First-principles data

Li2RhO3 (C2/m), bands: r2scan, kelvin: 600 by r²SCAN+DMFT on the frontier bands at 600 K, paramagnetic → long-time local moment mz (frontier-band DMFT, PM phase) 1 μ_B